Within PBEsol on HSE06 geometries, the S<sub>Si</sub>-Cl<sub>i</sub> complex in diamond cubic silicon in Fd-3m (charge 0, spin 1/2, about Cs symmetry, nucleus: Si with 4 Si at 2.35 to 2.36 Å, 3.4 Å from the atom with the most spin) (remark: the isotropic part lacks core polarization) is found to have a ²⁹Si isotropic hf coupling (A<sub>xx</sub> + A<sub>yy</sub> + A<sub>zz</sub>)/3 of -24.5 MHz and an A<sub>dip</sub>(²⁹Si) (A∥ = A<sub>iso</sub> + 2A_dip) of 0.76 MHz.
substitutional Re on the Mo site in freestanding MoSi<sub>2</sub>N<sub>4</sub> monolayer was studied in dielectric-dependent range-separated hybrid r²SCAN (remark: a shallow level, mostly set by the cell's size; depends on the cell's size; such values missed their lab check), where its trap level E<sub>t</sub> − E<sub>v</sub> (0/1+) equals 2.03 eV, its trap depth E<sub>c</sub> − E<sub>t</sub> (0/1+) equals 0.82 eV and its (+1/0) charge transition level relative to the vacuum level equals -4.00 eV.
H_i defect in amorphous In-Ga-Zn oxide, cation ratio In:Ga:Zn = 2:1:1 was studied in HISS (remark: a learned potential made the glass; not checked against measurements; leaves out levels buried in the valence band; some of its traps are shallow in r2SCAN, and may ionise in a larger cell), where its standard deviation over sites of the filled Kohn-Sham defect level (charge -1, as a hydroxyl beside two trapped electrons) equals 0.53 eV.
the encounter complex for gas-phase formation of Ta(N(CH<sub>3</sub>)<sub>2</sub>)Cl<sub>4</sub> and SiH<sub>3</sub>Cl from TaCl<sub>5</sub> and SiH<sub>3</sub>N(CH<sub>3</sub>)<sub>2</sub> by ligand exchange (singlet) was studied in ωB97X-D3(BJ), where its length of the Ta–Cl bond that is cleaved in the reaction equals 2.34 Å, its Mayer bond order (MBO) of the Ta–Cl bond cleaved during the reaction equals 1.07, its length of the Si–N bond that is cleaved in the reaction equals 1.81 Å, its Mayer bond order (MBO) of the Si–N bond cleaved during the reaction equals 0.86, its d(Ta–N) for the bond formed by the reaction equals 2.41 Å and its Mayer bond order of the Ta–N bond formed in the reaction equals 0.38.
A surface Ru atom (bonded to H, 6 Al and 4 Ru; 0.1 Å above the adsorbate-free surface's top heavy atom) beside intact adsorbed Pt(MeCp)Me3 on bare RuAl(110) (coverage 1.00 per nm²) was studied in r²SCAN ΔSCF on r²SCAN+rVV10 geometries (remark: its lab check passed, but had no case like this; partly dissociated, with a bond stretched by over 18%; at best metastable, as a reacted form is lower), where its Ru 3d5/2 chemical shift referenced to the substrate's own Ru 3d5/2 line equals -0.13 eV, its Ru 3d5/2 core-level shift excluding final-state screening, relative to the same line of the substrate equals -0.10 eV and its final-state component of the Ru 3d5/2 CLS (referenced to the substrate line) equals -0.03 eV.
Ag on Zn's site next to S on O's site in wurtzite ZnO in P63mc (charge +3) was studied in r²SCAN (remark: such values missed their lab check, which had only other elements), where its initial-state Zn 2p core-level binding-energy shift relative to the perfect crystal (single atom 3.0 Å from the defect center, lower value of the 2 inequivalent sites at that distance) equals 2.11 eV, its Zn 2p BE shift vs. defect-free bulk in the initial-state approximation (single atom 3.0 Å from the defect centre, higher-valued of 2 environments at this distance) equals 2.33 eV, its Zn 2p binding energy shift relative to defect-free bulk in the initial-state approximation (single atom 3.1 Å from the defect centre) equals 2.04 eV, its Zn 2p binding energy shift relative to defect-free bulk in the initial-state approximation (single atom 3.2 Å from the defect centre) equals 1.80 eV, its Zn 2p binding energy shift relative to defect-free bulk in the initial-state approximation (single atom 3.4 Å from the defect centre) equals 1.57 eV and its initial-state Zn 2p core-level binding-energy shift relative to the perfect crystal (single atom 3.5 Å from the defect center, lower value of the 2 inequivalent sites at that distance) equals 0.91 eV.
the gas-phase protolysis Ir(EtCp)(cod) + CH3OH → Ir(CH3O)(cod) + EtCpH (EtCpH: 1-ethylcyclopentadiene, cod: 1,5-cyclooctadiene) was studied in ωB97X-D3(BJ), where its singlet TS entropy relative to isolated reactants (T = 298 K, p = 1 bar) equals -176.5 J/(mol K) and its change in zero-point energy on going from the free reactants to the singlet transition state equals -6.4 kJ mol⁻¹.
A free-standing (110) slab, 1.36 nm thick, of MoSi<sub>2</sub> (molybdenum disilicide) in I4/mmm (6 atomic layers) was studied in RPBE on rescaled r²SCAN geometries (remark: this method missed its lab check on elements' work functions), where its work function equals 4.02 eV.
Within ωB97M-V/SMD//B3LYP-D4 with no outer waters, aqueous [Si(H3SiO4)2(OH)2] (tetrahedral, singlet, ligand bound by 2 O, protonated at O ×6; ligand, in any protonation state: silicate) is found to have an ε<sub>HOMO</sub> of -11.533 eV, an orbital energy of the possibly diffuse LUMO of 0.442 eV, a continuum solvation free energy ΔG<sub>solv</sub> of -127.4 kJ mol⁻¹ and a μ of 3.03 D.
Within DD-RSH-CAM, the point defect Pt<sub>Mg</sub> in rock-salt magnesium oxide (remark: spin-orbit coupling matters here, and is left out; less sure for a partly filled d or f shell; the host's gap may be too wide) is found to have a trap level E<sub>t</sub> − E<sub>v</sub> (2−/1−) of 6.97 eV and a trap depth E<sub>c</sub> − E<sub>t</sub> (2−/1−) of 1.55 eV.
Within ωB97X-D3(BJ), the product complex of the vapor-phase ligand redistribution GaF₃ + AlCl₃ → GaClF₂ + AlCl₂F (spin singlet) is found to have a length of the Ga–F bond that is cleaved in the reaction of 1.92 Å, a Mayer bond order (MBO) of the Ga–F bond cleaved during the reaction of 0.50, a length of the Al–Cl bond that is cleaved in the reaction of 4.25 Å, a Mayer bond order (MBO) of the Al–Cl bond cleaved during the reaction of 0.00, a d(Ga–Cl) for the bond formed by the reaction of 2.09 Å and a Mayer bond order of the Ga–Cl bond formed in the reaction of 1.25.
A Br atom (bonded to Zr of the surface; accepting 2 H bonds from O) of reacted HBr (split into Br (on Zr) and H (on O)) on hydroxylated monoclinic ZrO2(-111), with 4.5 bridging OH per nm² (coverage 0.75 per nm²) was studied in r²SCAN ΔSCF on r²SCAN+rVV10 geometries (remark: not checked against measurements; other products may be lower), where its Br 3d5/2 core-electron binding energy shift (ΔCEBE) relative to Br bound to H in an isolated HBr molecule equals -4.14 eV, its initial-state contribution to the Br 3d5/2 core-level shift relative to Br bonded to H in gas-phase HBr equals -1.78 eV and its core-hole screening part of the Br 3d5/2 CLS relative to Br bonded to H in an isolated HBr molecule equals -2.36 eV.